Simulation summary

At the DD-PBE0 on HSE06 geometries level, V_N in w-AlN (charge -2, spin 1/2, about Cs symmetry, nucleus: Al with 4 N at 1.86 to 1.90 Å, 5.24 Å from the atom with the most spin, mean of 2 alike) (remark: the isotropic part lacks core polarization) shows an isotropic component of the aluminum-27 hyperfine interaction of 28.9 MHz and a ²⁷Al dipolar hyperfine coupling b (A_∥ = a_iso + 2b) of 1.71 MHz.
At the HSE06 level, Fe_i in α-Al2O3 (charge -1, spin 1/2, about C1 symmetry, nucleus: Al with 4 O at 1.78 to 2.20 Å and 1 Fe at 2.14 Å, 2.14 Å from the atom with the most spin) (remark: this charge is never the stable one; the isotropic part lacks core polarization) shows an isotropic component of the aluminum-27 hyperfine interaction of -301 MHz and a ²⁷Al dipolar hyperfine coupling b (A_∥ = a_iso + 2b) of -6.69 MHz.
At the r2SCAN on HSE06 geometries level, the (B_Si–Al_Si) defect complex in α-quartz SiO2 (charge -1, spin 1/2, about C1 symmetry, nucleus: Al with 4 O at 1.70 to 1.84 Å, part of the defect, 1.84 Å from the atom with the most spin) (remark: HSE06, which gave the structure, may spread the hole too far; the isotropic part lacks core polarization) shows an isotropic component of the aluminum-27 hyperfine interaction of -25.0 MHz and a ²⁷Al dipolar hyperfine coupling b (A_∥ = a_iso + 2b) of 0.96 MHz.
At the DD-PBE0 on HSE06 geometries level, Al on Si's site next to S on Si's site in diamond cubic Si [Fd-3m] (charge 0, spin 1/2, about Cs symmetry, nucleus: Al with 3 Si at 2.41 to 2.42 Å and 1 S at 2.43 Å, part of the defect, 4.07 Å from the atom with the most spin) (remark: the isotropic part lacks core polarization) shows an isotropic component of the aluminum-27 hyperfine interaction of 0.70 MHz and a ²⁷Al dipolar hyperfine coupling b (A_∥ = a_iso + 2b) of 1.22 MHz.